r2SCAN predicts that CsRh(SO4)2 (P-3) has an in-plane electron effective mass m*ab of 19 m_0.